Calculated properties

With RPBE on rescaled r2SCAN geometries, we obtain for cleavage along a (100) plane doped with Cd at Cu sites in cubic Cu in Fm-3m, no. 225 (cadmium sheet concentration 3.92/nm², equivalent to 1 in every 4 primitive planar cells, neutral supercell, split at an interlayer distance of 1.79 Å) (remark: not checked against measurements) a relaxed work of separation W_sep (both surfaces combined) of 1.956 J m⁻².
Calculations on cleavage on the (0001) plane of AlN in P63mc (wurtzite structure, with a stepped cut in a cell of 6.21 × 6.21 Å at 60°) with HSE06 on r2SCAN geometries (remark: not checked against measurements; may be of another magnetic state; may depend on the slab's thickness) yield an ideal work of separation to form two relaxed surfaces in the most favorable configuration found with r2SCAN of 5.90 J m⁻².